First-principles data

formula; space group; case; method; result
FeCoSi; Pnma, #62; -; WC; "density of states within about 0.4 eV of the Fermi level 1.159 states/eV per atom; spin polarisation near the Fermi level -23.72 %; largest spin moment on one atom 1.074 μB"
Ti₃Nb₂VN₆; Pmm2, #25; -; DFT-LDA; density of states within about 0.4 eV of the Fermi level 0.507 states/eV per atom
CaAg₂TeSe₄; Imma, #74; neutral vacant Ag site (VAg) (site 1 of 2), periodic cell with 32 atoms; DFT (r2SCAN); density of states within about 0.4 eV of the Fermi level 0.349 states/eV per atom
Hf2S; P63/mmc; Sr substituting for Hf, 1 in 16; HISS; density of states within about 0.4 eV of the Fermi level 0.191 states/eV per atom
Ta₄MoSSe₉; R3m, #160; neutral S-on-Se antisite (SSe) (site 1 of 9), periodic cell with 45 atoms; HSE06+D3(BJ); density of states within about 0.4 eV of the Fermi level 0.443 states/eV per atom
Ba₈RhAu₄; R3̄m, #166; -; rev-vdW-DF2; density of states within about 0.4 eV of the Fermi level 0.661 states/eV per atom
Pd2Al; Pnma; -; SCAN; density of states within about 0.4 eV of the Fermi level 0.347 states/eV per atom
AlB2-type YB₂; -; W at the Y position (WY), substituted fraction x = 1/18; TM; density of states within about 0.4 eV of the Fermi level 0.296 states/eV per atom